| Crystal | Symmetry | Case | Functional | Remark | Maximum phonon energy [meV] |
|---|---|---|---|---|---|
| Cu2Cd Laves phase | P63/mmc | - | r2SCAN | - | 35 |
| Li15Pd4 | I-43d | - | r2SCAN | - | 56 |
| Y2Pt2In | P4/mbm | - | PBEsol + spin-orbit coupling | - | 24 |
| zinc-blende CdSe | - | holes | PBEsol on HSE06 bands + spin-orbit coupling | - | 25 |
| rock-salt TiN | Fm-3m | - | r2SCAN | - | 74 |
| wurtzite ZnSe | P63mc | holes | PBEsol on HSE06 bands + spin-orbit coupling | - | 31 |
| InAl3P4 | P-43m | electrons | PBEsol on HSE06 bands + spin-orbit coupling | - | 58 |
| L21 TmPd2Sn | - | - | r2SCAN | - | 19 |
| Sn2Se3 | P-3m1 | - | PBEsol + spin-orbit coupling | - | 25 |
| LaCuSb2 | P4/nmm | - | r2SCAN | - | 21 |
| Ti5C4O | R-3m | - | r2SCAN | - | 90 |
| Ca2SnGe2 | P4/mbm | - | r2SCAN | - | 29 |
| ScRu3C | Pm-3m | - | r2SCAN | - | 91 |
| Al4CO4 | Cmc21 | holes | PBEsol on HSE06 bands | At their thermal speed the carriers would travel less than 0.5 nm between collisions, so transport in bands, which the calculation assumes, doesn't hold | 119 |
| Sb2AsTe | R-3m | - | PBEsol + spin-orbit coupling | - | 18 |
| breithauptite (NiSb) | P63/mmc | - | r2SCAN | - | 33 |